Calculated properties

When gaseous GaCl(NMe2) (name: chloro(dimethylamido)gallium) is calculated with binary-encounter-Bethe (BEB) theory on G0W0 levels//ωB97X-D3(BJ) (remark: not checked against measurements), the σ_ion (total, electron impact, 70 eV) is 15.1 Å², the σ_ion (total, electron impact, 100 eV) is 14.6 Å², the σ_ion (total, electron impact, 200 eV) is 11.7 Å², the σ_ion (total, electron impact, 500 eV) is 7.06 Å² and the σ_ion (total, electron impact, 1000 eV) is 4.38 Å².

When gaseous pyrrole is calculated with binary-encounter-Bethe (BEB) theory on G0W0 levels//ωB97X-D3(BJ) (remark: not checked against measurements), the σ_ion (total, electron impact, 70 eV) is 12.1 Å², the σ_ion (total, electron impact, 100 eV) is 11.7 Å², the σ_ion (total, electron impact, 200 eV) is 9.24 Å², the σ_ion (total, electron impact, 500 eV) is 5.41 Å² and the σ_ion (total, electron impact, 1000 eV) is 3.27 Å².

We ran binary-encounter-Bethe (BEB) theory on G0W0 levels//ωB97X-D3(BJ) on gaseous BH(NHMe)2 (name: bis(methylamino)borane) (remark: not checked against measurements) and found that its σ_ion (total, electron impact, 70 eV) is 13.6 Å², its σ_ion (total, electron impact, 100 eV) is 13.2 Å², its σ_ion (total, electron impact, 200 eV) is 10.5 Å², its σ_ion (total, electron impact, 500 eV) is 6.15 Å² and its σ_ion (total, electron impact, 1000 eV) is 3.73 Å².

We ran binary-encounter-Bethe (BEB) theory on G0W0 levels//ωB97X-D3(BJ) on gaseous B(vinyl)3 (name: trivinylborane) (remark: not checked against measurements) and found that its σ_ion (total, electron impact, 70 eV) is 17.9 Å², its σ_ion (total, electron impact, 100 eV) is 17.2 Å², its σ_ion (total, electron impact, 200 eV) is 13.4 Å², its σ_ion (total, electron impact, 500 eV) is 7.75 Å² and its σ_ion (total, electron impact, 1000 eV) is 4.67 Å².

When gaseous SiF2(NH2) (name: amidodifluorosilicon) is calculated with binary-encounter-Bethe (BEB) theory on G0W0 levels//ωB97X-D3(BJ) (remark: not checked against measurements), the σ_ion (total, electron impact, 70 eV) is 7.35 Å², the σ_ion (total, electron impact, 100 eV) is 7.52 Å², the σ_ion (total, electron impact, 200 eV) is 6.46 Å², the σ_ion (total, electron impact, 500 eV) is 4.05 Å² and the σ_ion (total, electron impact, 1000 eV) is 2.53 Å².

We ran binary-encounter-Bethe (BEB) theory on Hartree-Fock orbitals with an ωB97M-V threshold on gaseous BMe3(SMe2) (name: (dimethyl sulfide)trimethylboron) (remark: not checked against measurements) and found that its σ_ion (total, electron impact, 70 eV) is 20.4 Å², its σ_ion (total, electron impact, 100 eV) is 19.7 Å², its σ_ion (total, electron impact, 200 eV) is 15.3 Å², its σ_ion (total, electron impact, 500 eV) is 8.84 Å² and its σ_ion (total, electron impact, 1000 eV) is 5.32 Å².

We ran binary-encounter-Bethe (BEB) theory on G0W0 levels//ωB97X-D3(BJ) on gaseous HfMe4 (name: tetramethylhafnium) (remark: not checked against measurements) and found that its σ_ion (total, electron impact, 70 eV) is 18.8 Å², its σ_ion (total, electron impact, 100 eV) is 18.0 Å², its σ_ion (total, electron impact, 200 eV) is 13.9 Å², its σ_ion (total, electron impact, 500 eV) is 8.00 Å² and its σ_ion (total, electron impact, 1000 eV) is 4.81 Å².

We ran binary-encounter-Bethe (BEB) theory on G0W0 levels//ωB97X-D3(BJ) on gaseous SiH2Br (name: bromosilyl radical) (remark: not checked against measurements) and found that its σ_ion (total, electron impact, 70 eV) is 8.63 Å², its σ_ion (total, electron impact, 100 eV) is 7.95 Å², its σ_ion (total, electron impact, 200 eV) is 5.81 Å², its σ_ion (total, electron impact, 500 eV) is 3.20 Å² and its σ_ion (total, electron impact, 1000 eV) is 1.89 Å².